First-principles data

According to TM, Cd3STeSe (Cm) has an energy relative to the composition-weighted average of Cd3STe2 and Cd3SSe2 in their P3m1 forms of 2.836 meV/atom.